compound, space group, system, method, remark, result
low-density a-InGaZnO4 (ρ = 5.53 g/cm³), -, "In atom (bonded to 5 O; to 6 O without the defect; 2.12 Å from the defect) at an O vacancy (charge +2; the missing O was bonded to 2 In and 1 Ga; nearest metals In at 2.1 Å, In at 2.5 Å, Ga at 2.6 Å, Ga at 3.2 Å and Zn at 3.6 Å)", DFT-r2SCAN, "not checked against measurements; a learned potential made the glass; includes a lasting rearrangement of the glass; without the cell's charged background, about 0.2 eV higher per unit of positive charge; with the core hole its sign may differ", "initial-state In 1s core-level shift (CLS) from the mean In binding energy in the defect-free film 0.41 eV; ΔE_B(In 1s, initial state) with respect to the same site in the defect-free cell 0.60 eV"
"AlN(0001), with NH2 on three in four of the top Al atoms and NH3 on the rest", -, "band of the Al-N stretch of NH2 bonded to Al (mixed with the motion of the slab's own bonds; the higher in wavenumber of 2 such; one mode per cell), 1.0 nm² cell", rev-vdW-DF2, "not checked against measurements; the slab has an unscreened polarization field; less sure, as it couples to atoms that were held", infrared intensity per cell for polarization perpendicular to the surface 210 km/mol
"hexafluoroacetylacetone (enol) adsorbed on amorphous Si2N2O with 1.7 NH2, 3.4 OH and 3.4 NH per nm²", -, "coverage 0.85 per nm², reacted: split into C5HO2F6 (unbound) and H (on N), 1 O-H bond opened", rev-vdW-DF2//r2SCAN+rVV10, "not checked against measurements; one small patch, and a learned potential made the glass; the surface is metastable, as it has a lower form; other products may be lower", reactive adsorption energy from the gas (negative if exothermic) -0.90 eV
gas-phase reaction GaMe2(OiPr) + H2O → GaMe2(OH) + iPrOH, -, -, ωB97M(2)//PBE0-D3(BJ), not checked against measurements, "reaction enthalpy change, ΔH_rxn (298 K) 3.3 kJ/mol"
amorphous oxide with a metal composition of In:Ga:Zn = 1:3:2, -, "O atom (bonded to 3 Ga and 1 Zn; 3.16 Å from the defect) at an O vacancy (charge +2; the missing O was bonded to 3 Ga; nearest metals Ga at 1.9 Å, Ga at 1.9 Å, Ga at 2.4 Å, Zn at 2.7 Å and Zn at 3.1 Å)", DFT-r2SCAN, "not checked against measurements; a learned potential made the glass; without the cell's charged background, about 0.2 eV higher per unit of positive charge; with the core hole its sign may differ", "initial-state O 1s core-level shift (CLS) from the mean O binding energy in the defect-free film 0.43 eV; ΔE_B(O 1s, initial state) with respect to the same site in the defect-free cell 0.25 eV"
bulk AlF3, R-3c, etch reaction AlF3(s) + 2 HCl(g) → AlFCl2(g) + 2 HF(g), RPBE//r2SCAN+rVV10, only r2SCAN+rVV10 has a lab check's verdict, overall ΔE per removed atom 2.21 eV
a-InZnO (In:Zn = 1:3), -, "O atom (bonded to 2 In and 2 Zn at 1.92 to 2.24 Å), defect-free, melt-quenched sample 2", DFT-r2SCAN, such values missed their lab check; a learned potential made the glass, ¹⁷O quadrupole coupling C_Q (eQV_zz/h) 1.92 MHz; asymmetry η_Q of the quadrupole coupling tensor 0.76
the gas-phase reaction HfI4 + Si(NH2)4 → Hf(NHSi(NH2)3)I3 + HI, -, second reactant: a molecular model of an amino group; surface modeled: silicon nitride, PBE0-D3(BJ)//ωB97X-D3(BJ), "not checked against measurements; the pair has a much lower bound form, so the molecule may stay on the site instead; the new group bends back onto the metal, which a surface may not allow", enthalpy change from reactants to products at 298 K -20.6 kJ/mol
a-GaZnO (Ga:Zn = 1:1), -, "O atom (neighbours Ga at 1.89 Å (which has 4 O), Ga at 1.94 Å (5 O), Zn at 1.99 Å (3 O), Zn at 2.18 Å (4 O); 2.5 Å from the defect) at an O vacancy (charge 0; the missing O was bonded to 1 Ga and 3 Zn; nearest metals Zn at 1.5 Å, Ga at 1.7 Å, Zn at 1.8 Å, Zn at 2.5 Å and Ga at 3.3 Å)", DFT-r2SCAN, not checked against measurements; a learned potential made the glass; with the core hole its sign may differ, "initial-state O 1s core-level shift (CLS) from the mean O binding energy in the defect-free film 0.33 eV; ΔE_B(O 1s, initial state) with respect to the same site in the defect-free cell 0.43 eV"
amorphous Si3N4 with surface densities of 4.3 NH2 and 4.3 NH per nm², -, "dicarbonyl(cyclopentadienyl)(ethyl)ruthenium adsorbed on a full inhibitor layer of acetylacetone (enol) (bound by Hacac + NH2* → C5H7O2* + NH3; 3.4 per nm²), 1.16 nm² supercell, gas pressure 10 Pa", transition-state theory on r2SCAN+rVV10, not checked against measurements; one patch of a glass that a learned potential made; the slab has a lower form; with estimated vibrations, "common logarithm of the fraction of sites occupied by the intact molecule at equilibrium at 250 °C, disregarding reactions -8.4"
monoclinic P21/c HfO2 co-doped with Al (6.25%) and Ta (6.25%) on the cation sublattice, -, "coherent with the (001) plane of the polar phase at 0% biaxial strain, in its own most stable orientation, one SQS supercell (Hf28Al2Ta2O64)", DFT-r2SCAN, not checked against measurements, short lattice constant of the pseudocubic cell 4.991 angstrom; second-longest pseudocubic lattice parameter 5.247 angstrom; maximum pseudocubic lattice parameter 5.256 angstrom
low-cristobalite SiO2 (101) facet terminated by single silanols at 4.9/nm², -, "C atom (in a molecule with no bond to the surface; bonded to O and 2 C; one of 2 alike) of intact adsorbed hexafluoroacetylacetone (enol), surface concentration Γ = 0.61 nm⁻²", r2SCAN+rVV10, -, carbon–oxygen bond length 1.31 angstrom; minimum C–C bond length 1.36 angstrom; largest bond length d(C–C) 1.52 angstrom; height relative to the topmost heavy atom of the surface before adsorption 1.9 angstrom
"OH/H-terminated Si(100)-(2×1) (one of each per dimer, all OH on the same side of the dimer row)", -, "F atom (in C4F5; bonded to C; F-C 1.36 Å) of reacted hexafluorobutadiene (split into C4F5 (on Si) and F (on Si)), surface concentration Γ = 0.85 nm⁻²", r2SCAN+rVV10, other products may be lower, height relative to the topmost heavy atom of the surface before adsorption 0.8 angstrom
the fcc Cu(111) / 6.8 F atoms per nm² / hcp Ru(0001) junction, -, "listed from the bottom up, matched at 13:12 surface cells, strained by up to 1.4%, each crystal's close-packed rows turned from the last one's by 16°", DFT-r2SCAN, an idealized interface; a lower structure may exist, average Bader charge per F atom in the interlayer -0.73 e; nearest-neighbour F–Cu spacing (minimum) 2.00 angstrom; nearest-neighbour F–Ru spacing (minimum) 2.32 angstrom
adsorbed Br2 on clean NiAl(110), -, "coverage 1.08 per nm², reacted: split into 2 × Br (on Al and Ni), 1 Br-Br bond opened", RPBE, -, shortest Br-Al bond length between adsorbate and surface 2.56 angstrom
the gas-phase dissociation ZrCl(OMe)2 → Zr(OMe)2 + Cl, -, -, CCSD(T)//ωB97X-D3(BJ), not checked against measurements; a ground state's spin is unsure, bond dissociation energy D_0 5.42 eV